Calculated properties

## SiC (P4_2/mnm)
r²SCAN results
ρ_calc: 3.09 g/cm³
energy above the lowest-energy combination of other phases: 84 meV atom⁻¹
cohesive energy (E_coh): 6.36 eV per atom
expt.: SiC (2H wurtzite, P63mc): density 3.2 g/cm³ (single crystal, X-ray density, X-ray diffraction); SiC (phase not stated): cohesive energy 1227 kJ/mol (0 K)

## Ge2Nb2N5 (P-3m1)
r²SCAN results
ρ_calc: 6.38 g/cm³
cohesive energy (E_coh): 5.57 eV per atom
electronic density of states at the Fermi level N(E_F): 0.134 per eV per atom

## CrVO4-type InPO4 (Cmcm)
r²SCAN results
ρ_calc: 4.78 g/cm³
energy above the lowest-energy combination of other phases: -60 meV atom⁻¹
cohesive energy (E_coh): 5.09 eV per atom
expt.: density 4.828 g/cm³ (orthorhombic)

## ScIn6Se2S6 (Fm-3m)
r²SCAN results
ρ_calc: 5.12 g/cm³
cohesive energy (E_coh): 3.57 eV per atom
electronic density of states at the Fermi level N(E_F): 0.374 per eV per atom

## LiAg3Si2O6 (P21)
r2SCAN+rVV10 results
ρ_calc: 5.32 g/cm³
energy above the lowest-energy combination of other phases: 69 meV atom⁻¹
cohesive energy (E_coh): 4.98 eV per atom

## Na2LiAu2Sn2 (P-4m2)
r²SCAN results
ρ_calc: 7.64 g/cm³
energy above the lowest-energy combination of other phases: 78 meV atom⁻¹
cohesive energy (E_coh): 2.79 eV per atom
electronic density of states at the Fermi level N(E_F): 0.36 per eV per atom

## HfFe6Sn6 (P6/mmm)
r²SCAN results
ρ_calc: 9.19 g/cm³
energy above the lowest-energy combination of other phases: 65 meV atom⁻¹
cohesive energy (E_coh): 4.14 eV per atom
electronic density of states at the Fermi level N(E_F): 0.25 per eV per atom

## Ta9W (P4/mmm)
r²SCAN results
ρ_calc: 16.91 g/cm³
energy above the lowest-energy combination of other phases: 13 meV atom⁻¹
cohesive energy (E_coh): 7.98 eV per atom
electronic density of states at the Fermi level N(E_F): 1.16 per eV per atom